Crystal	Method	Remark	Result
a-Ba-Zr-Hf-O (cation ratio Ba:Zr:Hf = 36:34:30)	r2SCAN+rVV10	a learned potential made the glass	dens. 6.363 g cm⁻³; elastic modulus 85.4 GPa; cation coordination number (mean) 6.42; average bond length 2.376 angstrom; ΔE$_f$ -3.56 eV atom⁻¹
amorphous antimony-tellurium-sulfur (13 at.% Sb, 60 at.% Te and 27 at.% S)	r2SCAN+rVV10	a learned potential made the glass	dens. 5.147 g cm⁻³; elastic modulus 19.6 GPa; mean number of nearest neighbours 2.32; average bond length 2.680 angstrom; ΔE$_f$ 0.0285 eV atom⁻¹
amorphous iron-boron-phosphorus alloy (79 at.% Fe, 16 at.% B and 5 at.% P)	r2SCAN	a learned potential made the glass	dens. 7.266 g cm⁻³; mean number of nearest neighbours 12.2; average bond length 2.487 angstrom; ΔE$_f$ -0.00863 eV atom⁻¹
amorphous cobalt-niobium alloy (89 at.% Co and 11 at.% Nb)	r2SCAN	a learned potential made the glass	dens. 8.911 g cm⁻³; mean number of nearest neighbours 12.6; average bond length 2.565 angstrom; ΔE$_f$ 0.0896 eV atom⁻¹
a-IGTO (In:Ga:Sn = 45:36:19)	r2SCAN+rVV10	a learned potential made the glass	dens. 6.281 g cm⁻³; elastic modulus 110 GPa; cation coordination number (mean) 5.32; average bond length 2.058 angstrom; ΔE$_f$ -1.84 eV atom⁻¹
a-Ti-Ba-Nb-O (cation ratio Ti:Ba:Nb = 68:18:14)	r2SCAN+rVV10	a learned potential made the glass	dens. 4.423 g cm⁻³; cation coordination number (mean) 6.20; average bond length 2.174 angstrom; ΔE$_f$ -3.29 eV atom⁻¹
amorphous Sr/Zr-doped Al$_2$O$_3$ (13 cation % Sr and 5 cation % Zr)	r2SCAN+rVV10	a learned potential made the glass	dens. 3.483 g cm⁻³; elastic modulus 116 GPa; cation coordination number (mean) 4.89; average bond length 1.983 angstrom; ΔE$_f$ -3.27 eV atom⁻¹
amorphous arsenic-selenium-sulfur (27 at.% As, 42 at.% Se and 31 at.% S)	r2SCAN+rVV10	a learned potential made the glass	dens. 3.702 g cm⁻³; elastic modulus 14.1 GPa; mean number of nearest neighbours 2.27; average bond length 2.327 angstrom; ΔE$_f$ 0.00348 eV atom⁻¹
a-Al-B-Si-O (cation ratio Al:B:Si = 42:42:16)	r2SCAN+rVV10	a learned potential made the glass	dens. 2.370 g cm⁻³; elastic modulus 70.9 GPa; cation coordination number (mean) 3.75; average bond length 1.624 angstrom; ΔE$_f$ -2.85 eV atom⁻¹
amorphous arsenic-antimony-selenium (7 at.% As, 9 at.% Sb and 84 at.% Se)	r2SCAN+rVV10	a learned potential made the glass	dens. 4.449 g cm⁻³; elastic modulus 12.3 GPa; average bond length 2.446 angstrom; ΔE$_f$ 0.0159 eV atom⁻¹
a-Zn-Si-W-O (cation ratio Zn:Si:W = 66:26:8)	r2SCAN+rVV10	a learned potential made the glass	dens. 4.700 g cm⁻³; elastic modulus 73.3 GPa; cation coordination number (mean) 4.26; average bond length 1.885 angstrom; ΔE$_f$ -2.11 eV atom⁻¹
amorphous tin-germanium-antimony-tellurium (15 at.% Sn, 22 at.% Ge, 27 at.% Sb and 36 at.% Te)	r2SCAN+rVV10	a learned potential made the glass	dens. 5.902 g cm⁻³; elastic modulus 30.9 GPa; mean number of nearest neighbours 3.12; average bond length 2.822 angstrom; ΔE$_f$ 0.0244 eV atom⁻¹
amorphous Hf-doped In$_2$O$_3$ (23 cation % Hf)	r2SCAN+rVV10	a learned potential made the glass	dens. 7.490 g cm⁻³; elastic modulus 121 GPa; cation coordination number (mean) 5.82; average bond length 2.147 angstrom; ΔE$_f$ -2.28 eV atom⁻¹
a-Sr-Al-Si-O (cation ratio Sr:Al:Si = 37:33:30)	r2SCAN+rVV10	a learned potential made the glass	dens. 3.377 g cm⁻³; elastic modulus 69.7 GPa; cation coordination number (mean) 5.02; average bond length 2.142 angstrom; ΔE$_f$ -3.22 eV atom⁻¹
a-Pb-Ge-Te-O (cation ratio Pb:Ge:Te = 48:17:35)	r2SCAN+rVV10	a learned potential made the glass	dens. 6.703 g cm⁻³; elastic modulus 32.5 GPa; cation coordination number (mean) 4.53; average bond length 2.204 angstrom; ΔE$_f$ -1.34 eV atom⁻¹
a-ZTO (Sn:Zn = 79:21)	r2SCAN+rVV10	a learned potential made the glass	dens. 6.353 g cm⁻³; elastic modulus 121 GPa; cation coordination number (mean) 5.56; average bond length 2.054 angstrom; ΔE$_f$ -1.71 eV atom⁻¹
amorphous iron-cobalt-boron alloy (57 at.% Fe, 25 at.% Co and 18 at.% B)	r2SCAN	a learned potential made the glass	dens. 7.674 g cm⁻³; mean number of nearest neighbours 12.4; average bond length 2.464 angstrom; ΔE$_f$ 0.0188 eV atom⁻¹
amorphous gallium-arsenic-tellurium-selenium (12 at.% Ga, 33 at.% As, 24 at.% Te and 31 at.% Se)	r2SCAN+rVV10	a learned potential made the glass	dens. 4.932 g cm⁻³; elastic modulus 21.4 GPa; mean number of nearest neighbours 2.69; average bond length 2.519 angstrom; ΔE$_f$ -0.115 eV atom⁻¹
a-Al-Ta-O (cation ratio Al:Ta = 65:35)	r2SCAN+rVV10	a learned potential made the glass	dens. 5.257 g cm⁻³; elastic modulus 121 GPa; cation coordination number (mean) 4.95; average bond length 1.871 angstrom; ΔE$_f$ -3.12 eV atom⁻¹
a-Sn-Al-O (cation ratio Sn:Al = 71:29)	r2SCAN+rVV10	a learned potential made the glass	dens. 5.843 g cm⁻³; elastic modulus 140 GPa; cation coordination number (mean) 5.54; average bond length 2.007 angstrom; ΔE$_f$ -2.10 eV atom⁻¹
a-In-Ge-Sn-O (cation ratio In:Ge:Sn = 64:30:6)	r2SCAN+rVV10	a learned potential made the glass	dens. 6.164 g cm⁻³; elastic modulus 102 GPa; cation coordination number (mean) 5.37; average bond length 2.064 angstrom; ΔE$_f$ -1.77 eV atom⁻¹
amorphous Nb35Si7Te58 oxide	r2SCAN+rVV10	a learned potential made the glass	dens. 4.979 g cm⁻³; elastic modulus 54.0 GPa; cation coordination number (mean) 4.52; average bond length 1.937 angstrom; ΔE$_f$ -1.89 eV atom⁻¹
amorphous germanium-arsenic-sulfur (22 at.% Ge, 41 at.% As and 37 at.% S)	r2SCAN+rVV10	a learned potential made the glass	dens. 3.784 g cm⁻³; elastic modulus 25.6 GPa; mean number of nearest neighbours 2.83; average bond length 2.368 angstrom; ΔE$_f$ -0.0830 eV atom⁻¹
amorphous Si85Sr15 oxide	a learned potential	-	dens. 2.552 g cm⁻³; atomic number density ρ$_0$ 65.75 atoms/nm³; mean coordination number (CN) of cations 4.371